Q: What does r2SCAN meta-GGA give for the Au_Pt defect in PtNiCu6 (#123) (substituted fraction x = 1/4) (remark: doubtful: the average over energy may be far from the value at the Fermi level itself, and can even change the other way)?
A: The mean density of states in a window of roughly ±0.4 eV centred on EF is 0.500 states/eV per atom.